At the r²SCAN+rVV10 level, the band of the bend of CH bonded to two C and Hf (mixed with the C-C stretch of CH bonded to two C and Hf; the 4th highest in wavenumber of 6 such; 2 modes per cell) at the reacting site before the step O-H* + (O)2Hf(C5H5)(NMe2)* → (O)3Hf(C5H5)* + HNMe2 (earlier: HfCp(NMe2)3 binds at O-H and loses NMe2 as HNMe2, then the grafted group loses NMe2 as HNMe2 to another O-H) on amorphous SiO<sub>2</sub> surface carrying 4.1 × 10¹⁴ OH/cm² (slab model with a cell area of 1.5 nm²) (remark: such values missed their lab check in r2SCAN+rVV10; one small patch, and a learned potential made the glass) shows a lowest harmonic frequency in the band of 1029 cm-1, an ω<sub>harm</sub> (highest mode of the band) of 1036 cm-1, a harmonic frequency (E ⊥ surface) of 1030 cm-1 and a band position (harmonic, electric vector parallel to the surface) of 1035 cm-1.